According to r²SCAN+rVV10, Mo(110) on TiN(001) (rock salt structure) has a work of separation of 2.71 J/m², a work of adhesion (at most twice the metal's surface energy) of 2.71 J/m², a contact angle of 101 degrees and a spacing of 2.31 Å.